DFT results

crystal  symmetry  theory  result
orthorhombic LiHg2GaCl4  #70  r2SCAN+rVV10  electrons per atom (filled shells, Hg 5d) 10; band centre from the valence band top (filled shells, Hg 5d) -4.36 eV; electrons per atom (filled shells, Ga 4s) 0.9; band centre from the valence band top (filled shells, Ga 4s) -9.31 eV; electrons per atom (filled shells, Ga 4p) 1.6; electrons per atom (filled shells, Cl 3p) 5.5
tetragonal LaAu5Zn  #119  r2SCAN  electrons per atom (filled shells, Zn 3d) 10; band centre from the Fermi level (filled shells, Zn 3d) -7.45 eV
monoclinic BiScO3  #14  r2SCAN  electrons per atom (filled shells, Bi 6s) 1.7; band centre from the valence band top (filled shells, Bi 6s) -8.05 eV; electrons per atom (filled shells, Bi 6p) 1.4; band centre from the valence band top (filled shells, Bi 6p) -3.32 eV; electrons per atom (filled shells, Sc 3d) 1.2; band centre from the valence band top (filled shells, Sc 3d) -2.53 eV
monoclinic Rb2KPbF8  #10  r2SCAN  electrons per atom (filled shells, Rb 4p) 6.0; band centre from the valence band top (filled shells, Rb 4p) -6.52 eV; electrons per atom (filled shells, K 3p) 6.0; band centre from the valence band top (filled shells, K 3p) -9.32 eV; electrons per atom (filled shells, Pb 6s) 0.8; band centre from the valence band top (filled shells, Pb 6s) -5.45 eV
trigonal AuNb2Te4  #156  r2SCAN+rVV10  electrons per atom (filled shells, Te 5p) 4.2; band centre from the Fermi level (filled shells, Te 5p) -3.15 eV
orthorhombic EuPdZn  #62  r2SCAN  electrons per atom (filled shells, Zn 3d) 10; band centre from the Fermi level (filled shells, Zn 3d) -7.38 eV
orthorhombic Eu3BeO5  #62  r2SCAN  electrons per atom (filled shells, Eu 5d) 1.1; band centre from the Fermi level (filled shells, Eu 5d) -3.79 eV; electrons per atom (filled shells, Eu 4f) 6.4; band centre from the Fermi level (filled shells, Eu 4f) -0.88 eV; electrons per atom (filled shells, O 2p) 4.9; band centre from the Fermi level (filled shells, O 2p) -3.37 eV
monoclinic MgNb2O6  #14  r2SCAN  electrons per atom (filled shells, Nb 4d) 2.5; band centre from the valence band top (filled shells, Nb 4d) -3.45 eV; electrons per atom (filled shells, O 2p) 4.9; band centre from the valence band top (filled shells, O 2p) -2.07 eV
tetragonal Ca2Pd3AuAs4  #115  r2SCAN  electrons per atom (filled shells, Pd 4d) 9.3; band centre from the Fermi level (filled shells, Pd 4d) -3.54 eV; electrons per atom (filled shells, Au 5d) 9.6; band centre from the Fermi level (filled shells, Au 5d) -5.00 eV; electrons per atom (filled shells, As 4s) 1.7; band centre from the Fermi level (filled shells, As 4s) -11.34 eV
orthorhombic YCoZn2  #63  r2SCAN  electrons per atom (filled shells, Y 4d) 2.6; band centre from the Fermi level (filled shells, Y 4d) -2.28 eV; electrons per atom (filled shells, Co 3d) 8.0; band centre from the Fermi level (filled shells, Co 3d) -1.92 eV; electrons per atom (filled shells, Zn 3d) 9.9; band centre from the Fermi level (filled shells, Zn 3d) -7.31 eV
Li2ScTiS4  P2/m  r2SCAN  electrons per atom (filled shells, Sc 3d) 1.7; electrons per atom (filled shells, Ti 3d) 2.6; band centre from the Fermi level (filled shells, Ti 3d) -3.04 eV; electrons per atom (filled shells, S 3p) 4.9; band centre from the Fermi level (filled shells, S 3p) -3.84 eV
tetragonal Mn2FeCuN  #123  r2SCAN  electrons per atom (filled shells, Mn 3d) 5.6; band centre from the Fermi level (filled shells, Mn 3d) -2.77 eV; electrons per atom (filled shells, Fe 3d) 6.6; band centre from the Fermi level (filled shells, Fe 3d) -2.68 eV; electrons per atom (filled shells, Cu 3d) 9.7; band centre from the Fermi level (filled shells, Cu 3d) -3.04 eV
orthorhombic La2Ga3Al2  #63  r2SCAN  electrons per atom (filled shells, La 5d) 2.2; band centre from the Fermi level (filled shells, La 5d) -2.04 eV; electrons per atom (filled shells, La 4f) 0.1; band centre from the Fermi level (filled shells, La 4f) -1.58 eV; electrons per atom (filled shells, Ga 4s) 1.0; band centre from the Fermi level (filled shells, Ga 4s) -6.74 eV
tetragonal Ba2LaBiO6  #87  r2SCAN  electrons per atom (filled shells, Ba 5p) 5.9; band centre from the valence band top (filled shells, Ba 5p) -10.75 eV; electrons per atom (filled shells, La 5d) 1.4; band centre from the valence band top (filled shells, La 5d) -1.98 eV; electrons per atom (filled shells, La 4f) 0.3; band centre from the valence band top (filled shells, La 4f) -1.00 eV
tetragonal ScMn4As2  #136  r2SCAN  electrons per atom (filled shells, Sc 3d) 2.0; band centre from the Fermi level (filled shells, Sc 3d) -2.31 eV; electrons per atom (filled shells, Mn 3d) 5.7; band centre from the Fermi level (filled shells, Mn 3d) -2.93 eV; electrons per atom (filled shells, As 4s) 1.6; band centre from the Fermi level (filled shells, As 4s) -12.62 eV
cubic Ba2PtTiO6  #225  r2SCAN  electrons per atom (filled shells, O 2p) 5.1; band centre from the valence band top (filled shells, O 2p) -2.90 eV